Calculated properties

| formula | symmetry | case | lab value | theory | calculated band gap [eV] |
|---|---|---|---|---|---|
| ordered Hf0.5Ti0.5Se3 | - | isolated sheet, on the lattice of HfTiS6 | - | HSE | 0.00 |
| As4S3Se3 | Cm | -0.75% biaxial strain in the (100) plane | unstrained As4S3Se3 (amorphous): optical gap = 2.0 eV | LDA | 0.69 |